Computed values

According to GAM, a (110) slab of Pt8Ru in No. 139 (17.6 Å slab) (remark: doubtful: it includes the strain energy of another functional's geometry) has a γ_surf of 1.60 J/m^2.